First-principles data

amorphous InGaZnO4 (cooled at 3 K/ps), O atom (neighbours Ga at 1.87 Å (which has 4 O), Zn at 2.13 Å (4 O), In at 2.27 Å (5 O), In at 2.53 Å (4 O); 1.94 Å from the defect) at an O vacancy (charge +1; the missing O was bonded to 2 In and 1 Zn; nearest metals In at 2.0 Å, In at 2.1 Å, Zn at 2.1 Å, Ga at 2.9 Å and Zn at 3.4 Å) by LAK on r2SCAN geometries (remark: a learned potential made the glass; this form is never the stable one in HSE06) => s contribution to the local spin moment in the PAW sphere 0.008 electrons, atomic p spin population (PAW sphere) 0.035 electrons